DFT results

HSE06 ΔSCF on r2SCAN+rVV10 geometries predicts that a C atom (in C6H18HfMgN3O; bonded to 3 H and N; one of 6 alike) of the adsorbed product of the step Mg-O-H* + Hf(NMe2)4 → Mg-O-Hf(NMe2)3* + HNMe2 (earlier: MgCp2 binds at O-H and loses Cp as CpH, then H2O replaces the grafted group's Cp with OH, releasing CpH) on (101) surface of α-cristobalite SiO2 with a single-silanol density of 4.9 nm⁻² (surface coverage 0.61 nm⁻²) (remark: not checked against measurements; the product may have lower forms) has a C 1s CLS vs. the C site with one N and 3 H as bonded neighbours in gas-phase TDMAHf of 0.47 eV.

r2SCAN ΔSCF on r2SCAN+rVV10 geometries predicts that a C atom (bonded to H and 2 C, and to Ru of the surface; one of 2 alike) of intact adsorbed thiophene on clean (0001) surface of ruthenium (surface coverage 0.99 nm⁻²) (remark: not checked against measurements; at best metastable, as a reacted form is lower) has a core-level C 1s binding-energy shift (relative to C bonded to H and 2 C in gaseous thiophene, after adding the adsorbate-free surface's work function) of -1.00 eV, an initial-state part of the C 1s shift (relative to C bonded to H and 2 C in gaseous thiophene, after adding the adsorbate-free surface's work function) of 2.04 eV and a final-state (screening) part of the C 1s shift (relative to C bonded to H and 2 C in gaseous thiophene, after adding the adsorbate-free surface's work function) of -3.04 eV.

r2SCAN ΔSCF on r2SCAN+rVV10 geometries predicts that a C atom (bonded to H and 2 C, and to Ir of the surface) of intact adsorbed MgCp2 on Ir(111) surface with a 1/4 ML (2×2) oxygen overlayer in fcc hollow sites (surface coverage 0.98 nm⁻²) (remark: not checked against measurements; partly dissociated, with a bond stretched by over 18%) has a core-level C 1s binding-energy shift (relative to C bonded to H, 2 C and Mg in gaseous MgCp2, after adding the adsorbate-free surface's work function) of -0.57 eV, an initial-state part of the C 1s shift (relative to C bonded to H, 2 C and Mg in gaseous MgCp2, after adding the adsorbate-free surface's work function) of 1.90 eV and a final-state (screening) part of the C 1s shift (relative to C bonded to H, 2 C and Mg in gaseous MgCp2, after adding the adsorbate-free surface's work function) of -2.47 eV.

r2SCAN ΔSCF on r2SCAN+rVV10 geometries gives a C atom (bonded to 3 H and N; one of 2 alike) of intact adsorbed 1,3-dimethylimidazol-2-ylidene on hydroxylated monoclinic HfO2(-111), with 2.3 terminal OH and 2.3 bridging OH per nm² (coverage 0.76 per nm²) (remark: not checked against measurements) a core-level C 1s binding-energy shift (relative to C bonded to 3 H and N in gaseous IMe) of -0.29 eV, an initial-state part of the C 1s shift (relative to C bonded to 3 H and N in gaseous IMe) of 0.96 eV and a final-state (screening) part of the C 1s shift (relative to C bonded to 3 H and N in gaseous IMe) of -1.25 eV.

PBEsol ΔSCF on r2SCAN geometries predicts that a defect pair of an interstitial C atom and a substitutional Sb dopant in diamond cubic elemental silicon (space group Fd-3m, no. 227) (charge +1, atom: C with 3 Si at 1.73 to 1.81 Å, part of the defect) (remark: such values missed their lab check; one k-point can split like atoms by about 0.3 eV) has a C 1s BE shift referenced to the carbon-on-silicon defect with charge 0 of -2.01 eV.

PBEsol ΔSCF on HSE06 geometries predicts that a C atom (bonded to 3 Si at 1.78 to 1.79 Å; 0.0 Å from the defect's centre; 0.2 Å into the 4H-SiC from the interface) at a C dangling bond (backed by three Si) (charge -1; 0.2 Å into the 4H-SiC from the interface) in a stack of SiO2 on 4H-SiC(1-100) (remark: atoms' shifts narrowly missed their lab check; one small model of the interface) has a C 1s CLS vs. the same atom with the defect absent of -2.30 eV, a C 1s core-level shift in the initial-state approximation, with respect to the same atom in the absence of the defect of -1.85 eV and a final-state relaxation contribution to the C 1s BE shift vs. the same atom with no defect of -0.45 eV.

r2SCAN ΔSCF on r2SCAN+rVV10 geometries predicts that a C atom (in C4H12NSi; bonded to 3 H and C; one of 3 alike) of the adsorbed product of the step O-H* + SiH2(NHtBu)2 → O-SiH2(NHtBu)* + tBuNH2 on surface-hydroxylated (0001) α-Al2O3 (areal density of bridging OH = 15.3 nm⁻²) (surface coverage 0.73 nm⁻²) (remark: not checked against measurements; the product may have lower forms) has a core-level C 1s binding-energy shift (relative to C bonded to 3 H and C in gaseous SiH2(NHtBu)2) of -0.70 eV, an initial-state part of the C 1s shift (relative to C bonded to 3 H and C in gaseous SiH2(NHtBu)2) of -0.11 eV and a final-state (screening) part of the C 1s shift (relative to C bonded to 3 H and C in gaseous SiH2(NHtBu)2) of -0.59 eV.

RPBE ΔSCF on r2SCAN+rVV10 geometries predicts that a C atom (in C3H9Si; bonded to 3 H and Si) of the adsorbed product of the step SiMe3(NMe2) → SiMe3* + NMe2* on clean (110) surface of molybdenum (surface coverage 0.89 nm⁻²) (remark: not checked against measurements; the product may have lower forms) has a shift in carbon 1s binding energy, after adding the work function of the surface without adsorbate, from that of C bonded to 3 H and one Si in N,N-dimethyltrimethylsilylamine vapour of -1.25 eV.